Computed values

CdRh₂Y₂ (No. 127) / r²SCAN / density 7.88 g/cm3 / decomposition energy (negative if stable) 27 meV per atom / cohesive energy of the solid 4.75 eV/atom / DOS(EF) 0.61 per eV per atom
NaHoTi2O6 (P21/m) / r²SCAN / density 5.79 g/cm3 / decomposition energy (negative if stable) 27 meV per atom
RbDyO2 (R-3m) / r²SCAN / density 6.81 g/cm3 / decomposition energy (negative if stable) -110 meV per atom
CrAlCoS₄ (No. 156) / r2SCAN+rVV10 / density 3.40 g/cm3 / cohesive energy of the solid 4.44 eV/atom / DOS(EF) 0.154 per eV per atom
zinc-blende GaAs (No. 216) / r2SCAN+rVV10 / density 5.34 g/cm3 / cohesive energy of the solid 3.49 eV/atom; vs measured: density 5.32 g/cm³ (cubic, 298 K), cohesive energy 3.26 eV per atom (bulk 3D crystal)
rutile MgF₂ (No. 136) / r2SCAN+rVV10 / density 3.21 g/cm3 / decomposition energy (negative if stable) -3811 meV per atom / cohesive energy of the solid 5.07 eV/atom; vs measured: density 3.18 g/cm³ (Irtran 1), cohesive energy 4.91 eV per atom (heats of formation)
CsPtTl (P21/m), no spin / r²SCAN / density 8.32 g/cm3 / DOS(EF) 0.197 per eV per atom
antiperovskite SnSc₃C / r2SCAN+rVV10 / density 4.80 g/cm3 / decomposition energy (negative if stable) -124 meV per atom / cohesive energy of the solid 5.67 eV/atom / DOS(EF) 0.50 per eV per atom
Li14P2O3N6 (P-3) / r2SCAN+rVV10 / density 2.23 g/cm3 / decomposition energy (negative if stable) -8 meV per atom / cohesive energy of the solid 4.00 eV/atom
LaLi₄AsI₄ (No. 139) / r2SCAN+rVV10 / density 4.01 g/cm3 / decomposition energy (negative if stable) 205 meV per atom / cohesive energy of the solid 3.21 eV/atom
PtNb₆Hf (No. 99) / r²SCAN / density 10.71 g/cm3 / decomposition energy (negative if stable) 62 meV per atom / cohesive energy of the solid 6.57 eV/atom / DOS(EF) 0.89 per eV per atom
Tb₃ONSe₂ (No. 12) / r²SCAN / density 7.52 g/cm3 / decomposition energy (negative if stable) 2 meV per atom
Bi₂NaK₄ (No. 166) / r2SCAN+rVV10 / density 3.53 g/cm3 / decomposition energy (negative if stable) 13 meV per atom / cohesive energy of the solid 1.92 eV/atom / DOS(EF) 0.05 per eV per atom
K₃SbO₃ (No. 198) / r²SCAN / density 3.26 g/cm3 / decomposition energy (negative if stable) -79 meV per atom / cohesive energy of the solid 3.62 eV/atom
BeP₂O₆ (No. 5) / r2SCAN+rVV10 / density 2.22 g/cm3 / decomposition energy (negative if stable) 43 meV per atom / cohesive energy of the solid 5.61 eV/atom
La₅As₂O₁₀N₃ (No. 12) / r2SCAN+rVV10 / density 5.61 g/cm3 / decomposition energy (negative if stable) 15 meV per atom / cohesive energy of the solid 6.19 eV/atom
Ga₂Sr (No. 191) / r²SCAN / density 4.90 g/cm3 / decomposition energy (negative if stable) -55 meV per atom / cohesive energy of the solid 3.09 eV/atom / DOS(EF) 0.39 per eV per atom
BaSe₃ (No. 113) / r2SCAN+rVV10 / density 5.52 g/cm3 / decomposition energy (negative if stable) -43 meV per atom / cohesive energy of the solid 3.85 eV/atom; vs measured: density 5.52 g/cm³ (BaS3 type, X-ray powder diffraction)
Ni₈Ta₈GeSi₇ (No. 6) / r²SCAN / density 11.28 g/cm3 / decomposition energy (negative if stable) 110 meV per atom / cohesive energy of the solid 6.30 eV/atom / DOS(EF) 0.47 per eV per atom
Zr₅HTe₄ (No. 87) / optB86b-vdW / density 7.19 g/cm3 / decomposition energy (negative if stable) 11 meV per atom / DOS(EF) 0.38 per eV per atom
NaKSiF₆ (No. 216) / r2SCAN+rVV10 / density 2.78 g/cm3 / decomposition energy (negative if stable) 19 meV per atom / cohesive energy of the solid 4.76 eV/atom
AuCuTe (No. 63) / r2SCAN+rVV10 / density 9.73 g/cm3 / decomposition energy (negative if stable) 118 meV per atom / cohesive energy of the solid 3.43 eV/atom / DOS(EF) 0.14 per eV per atom
VLiCs₂O₄ (No. 36) / r2SCAN+rVV10 / density 4.38 g/cm3 / decomposition energy (negative if stable) -27 meV per atom / cohesive energy of the solid 4.93 eV/atom
BeSrGe (No. 194) / r²SCAN / density 4.25 g/cm3 / decomposition energy (negative if stable) 30 meV per atom / cohesive energy of the solid 3.61 eV/atom / DOS(EF) 0.20 per eV per atom
Ce₂Ba₃O₇ (No. 36) / r²SCAN / density 6.10 g/cm3 / decomposition energy (negative if stable) 3 meV per atom / cohesive energy of the solid 6.15 eV/atom
ThLi₂P₂ (No. 164) / r2SCAN+rVV10 / density 4.97 g/cm3 / decomposition energy (negative if stable) -25 meV per atom / cohesive energy of the solid 4.55 eV/atom
Zn₃Rh₂Y (No. 35), no spin / r²SCAN / density 8.26 g/cm3 / cohesive energy of the solid 3.81 eV/atom / DOS(EF) 0.425 per eV per atom
CdBa₂Si₂ (No. 71) / r2SCAN+rVV10 / density 5.10 g/cm3 / decomposition energy (negative if stable) 172 meV per atom / cohesive energy of the solid 3.41 eV/atom / DOS(EF) 0.48 per eV per atom
NaRh3B2 (P6/mmm) / r²SCAN / density 7.68 g/cm3 / decomposition energy (negative if stable) -44 meV per atom / cohesive energy of the solid 5.35 eV/atom / DOS(EF) 0.27 per eV per atom
TlLi₄Se (No. 63) / GGA-PBE / density 4.56 g/cm3 / decomposition energy (negative if stable) 38 meV per atom / cohesive energy of the solid 2.56 eV/atom / DOS(EF) 0.15 per eV per atom
In₂RuLi (No. 225) / r²SCAN / density 8.30 g/cm3 / decomposition energy (negative if stable) 54 meV per atom / cohesive energy of the solid 3.38 eV/atom / DOS(EF) 0.49 per eV per atom
BeOs₂ (No. 139) / r²SCAN / density 18.09 g/cm3 / cohesive energy of the solid 6.80 eV/atom / DOS(EF) 0.571 per eV per atom